Computed values

PtNiSi2 (Pmn21), +0.75% uniaxial strain along [010] by PET-OMAD-S (machine-learned potential) → V/N 13.5 A^3/atom
InGa3SeS3 (P3m1), +1.6% isotropic strain within the (0001) plane by HSE06@PBE → computed bandgap 1.54 eV
K3BaSe2Cl (P4/mmm) by rev-vdW-DF2 → formation energy per atom -1.58 eV per atom
LiVF4 (I41/a), AFM, alternating (001) planes by PBEsol → a 4.851 Å, lattice constant c 9.711 Å, density 3.892 g/cm^3, mean NN distance 1.949 Å
Ga2AlN3 (P3m1), +1% isotropic strain within the (0001) plane by PBE → relative change in the (0001) interplanar spacing -0.475 %
In6N2As3Sb (P3m1), -3% uniaxial strain along [11-20] by PET-OMat-S (machine-learned potential) → E_strained − E_unstrained 3.565 meV atom⁻¹, tension-positive uniaxial stress -1.464 GPa
HfZrSn2Se8, 2D form by WC → CBM depth below vacuum 5.37 eV
SiGe (P-6m2), +1.6% biaxial strain in (0001), no Poisson relaxation by r2SCAN → mean NN distance 2.402 Å, minimum first-shell distance around Ge 2.427 Å, d_max from Ge to its first coordination shell 2.480 Å